Task: estimate the ensemble Monte Carlo (on r2SCAN's valleys corrected by HSE06) result for the indium aluminum phosphide InAlP2 (P-4m2).
Answer: drift velocity of electrons at 100 kV/cm and 600 K 0.77 10⁷ cm/s

Q: What does ensemble Monte Carlo (on r2SCAN's valleys corrected by HSE06) give for chalcopyrite BeSiAs2 (I-42d)?
A: The drift velocity of electrons at 100 kV/cm and 600 K is 0.71 10⁷ cm/s.